compound, space group, theory, remark, density of states within about 0.2 eV of the Fermi level [states/eV per atom], spin polarisation near the Fermi level [%], largest spin moment on one atom [μB]
Mn5Co3N2, Pmm2, AM05, doubtful, 0.768, 29.30, 3.259